Simulation summary

free-standing 1T-ZrSe₂ monolayer with C at the Se site / r2SCAN+rVV10 + spin-orbit coupling (remark: depends on the cell's size; a carrier spreads over the cell; such values missed their lab check) / E(0/2+) - E_VBM: -0.35 eV / E_CBM - E(0/2+): 1.04 eV / (+2/0) charge transition level relative to the vacuum level: -6.19 eV / E(2-/0) - E_VBM: 0.27 eV / E_CBM - E(2-/0): 0.42 eV / (0/-2) charge transition level relative to the vacuum level: -5.56 eV
4H-SiC, (Oᵢ + B_C) complex, in its lowest form at each charge / r2SCAN (remark: one charge would lose its carrier to a band; not checked against measurements) / E(+/2+) - E_VBM: -0.18 eV / dε(+2/+1)/dP, referenced to the VBM: 3 meV/GPa / pressure coefficient of E_C − ε(+2/+1): 0 meV/GPa
α-Al₂O₃ (R3̄c, rhombohedral), (Hᵢ + V_Al) complex, in its lowest form at each charge / HSEsol (remark: not checked against measurements) / E(2-/-) - E_VBM: 1.72 eV / dε(-1/-2)/dP, referenced to the VBM: 4 meV/GPa / pressure coefficient of E_C − ε(-1/-2): 46 meV/GPa
AlN, (Hᵢ + Hᵢ) complex, in its lowest form at each charge / DD-r2SCAN (remark: the pair may not be bound; not checked against measurements) / E(2-/0) - E_VBM: 4.73 eV / dε(0/-2)/dP, referenced to the VBM: 11 meV/GPa / pressure coefficient of E_C − ε(0/-2): 32 meV/GPa
monoclinic HfO₂ (P2₁/c, monoclinic), Cu_Hf, net spin 1 μB at charge -2 and 0 μB at charge -3 / HISS (remark: this method missed its lab check) / E(3-/2-) - E_VBM: 4.97 eV / E_CBM - E(3-/2-): 1.61 eV
ferroelectric LiNbO₃, In_Nb / HSE06 (remark: the carriers may be the host's own; a charge may not be stable; the host's gap is unsure) / E(3+/4+) - E_VBM: 0.81 eV / E_CBM - E(3+/4+): 4.42 eV
GaAs, Pd_Ga / G₀W₀@r2SCAN + r2SCAN relaxation energies (remark: spin-orbit coupling matters here, and is left out; may be too deep; less sure for a partly filled d or f shell; a charge may not be stable; a lower state may be missing; not converged with the cell's size; not checked against measurements) / E(2-/-) - E_VBM: 1.28 eV
α-TeO₂, Mo_Te / HSE06 (remark: less sure for a partly filled d or f shell; the host's gap may be too narrow) / E(0/2+) - E_VBM: 2.05 eV / E_CBM - E(0/2+): 2.16 eV / E(-/0) - E_VBM: 2.59 eV / E_CBM - E(-/0): 1.62 eV / E(2-/-) - E_VBM: 3.22 eV / E_CBM - E(2-/-): 0.98 eV
free-standing 1T-SnSe₂ monolayer with H at the Se site / dielectric-dependent range-separated hybrid r2SCAN (remark: depends on the cell's size; such values missed their lab check) / E(-/0) - E_VBM: 2.00 eV / E_CBM - E(-/0): 0.36 eV / (0/-1) charge transition level relative to the vacuum level: -5.04 eV
B-Ta₂O₅ (C2/c, monoclinic), Bi_Ta / HSE06 (remark: spin-orbit coupling matters here, and is left out; the host's gap is unsure) / E(0/+) - E_VBM: 0.63 eV / E_CBM - E(0/+): 4.13 eV / E(2-/0) - E_VBM: 2.43 eV / E_CBM - E(2-/0): 2.33 eV
zinc-blende Si₀.₅Ge₀.₅, Nb_Si, an ordered alloy, net spin 1 μB at charge 0 and 2 μB at charge -1 / HSE06 / E(-/0) - E_VBM: 0.45 eV / E_CBM - E(-/0): 0.64 eV
h-BN (P6₃/mmc, hexagonal), Sc_B / r2SCAN+rVV10 with HSE06 band edges (remark: less sure for a partly filled d or f shell; may be too deep; the host's gap may be too narrow) / E(-/0) - E_VBM: 4.97 eV / E_CBM - E(-/0): 0.55 eV
In-site P in free-standing InSe single layer / dielectric-dependent range-separated hybrid r2SCAN (remark: a charge is only barely stable; such values missed their lab check) / E(2-/-) - E_VBM: 3.09 eV / E_CBM - E(2-/-): 0.09 eV / (-1/-2) charge transition level relative to the vacuum level: -3.85 eV
free-standing 2H-WSe₂ monolayer with Bi at the W site / rev-vdW-DF2 (remark: such values missed their lab check) / E(2-/-) - E_VBM: 1.87 eV / E_CBM - E(2-/-): -0.27 eV / (-1/-2) charge transition level relative to the vacuum level: -3.44 eV
an extra Mo atom in amorphous GeSe2, mean over cells' lowest sites / PBEsol on r2SCAN geometries (remark: not checked against measurements; a learned potential made the glass; the guest binds to a flaw of the glass in some cells; inside a band) / E(2+/3+) - E_VBM: -0.55 eV / E(+/2+) - E_VBM: -0.11 eV
extra Mo atom in organosilicate glass (SiCOH) with one methyl group to each Si, mean over cells' lowest sites / HSE06 on r2SCAN geometries (remark: not checked against measurements; the glass is a bond-switching model) / E(+/2+) - E_VBM: 2.44 eV / E(0/+) - E_VBM: 3.66 eV